Task: estimate the MEAM (force field) result for MnFe₃ (space group #187).
Answer: ΔE (vs. P2/m phase) 19.83 meV/atom

Task: estimate the GFN1-xTB (tight binding) result for beta-tin germanium (space group #141).
Answer: lowest optical phonon frequency at Γ (imaginary shown as negative) 75.02 cm^-1

Q: What does DFT (r2SCAN) give for Sr₂Tl₂NP (space group #47)?
A: The longest center-to-vertex distance in the Sr coordination polyhedron is 3.376 Å.

Task: estimate the DFT (PBEsol) result for LuH₃O₃ (space group #173) (+3% biaxial strain in the (11-20) plane, other dimensions held).
Answer: average distance from each atom to its closest neighbor 1.178 Å

Q: What does DFT (PBEsol) give for cesium hexafluorobromate(V) (CsBrF₆) (space group #148) (-2.25% uniaxial strain along [0001], other dimensions held)?
A: The theoretical Eg^dir is 4.087 eV.

Task: estimate the PBE+D3(BJ) result for tetragonal tin(II) oxide (-0.75% biaxial strain in the (001) plane).
Answer: lowest optical phonon frequency at Γ (imaginary shown as negative) 112.0 cm^-1

Q: What does DFT-LDA give for ordered Sn₀.₂₅Si₀.₇₅C (space group #215) (+1.6% uniaxial strain along [111], other dimensions held)?
A: The theoretical Eg^dir is 1.744 eV.

Q: What does DFT-LDA give for Li₂TaSbO₆ (space group #146)?
A: The theoretical E_gap is 3.1 eV.

Q: What does DFT (PBEsol) give for YCo5 (space group P6/mmm) (-2.25% uniaxial strain along [0001]) (remark: doubtful)?
A: The E(ε) − E(0) is 4.840 meV/atom.

Task: estimate the PBEsol+U result for cubic LaFeO3 (space group Pm-3m) (at 5 GPa) (remark: doubtful).
Answer: net magnetization 1.0 Bohr magnetons per atom
Experiment gives LaFeO3 (orthorhombic perovskite, Pnma) at ambient pressure a saturation moment per atom of 0.0088 μB (single crystal, in a saturating field, weak ferromagnetic moment of canted antiferromagnet, bulk).

Q: What does MACE-MPA-0 (machine-learned potential) give for In₄GaP₂As₃ (space group #44) (+3% biaxial strain in the (100) plane)?
A: The E(ε) − E(0) is 16.18 meV/atom and the average in-plane stress (tensile positive) is 3.086 GPa.

Q: What does HSE06@PBE give for Zr₃Si₃N₈ (space group #174)?
A: The theoretical Eg^dir is 3.351 eV.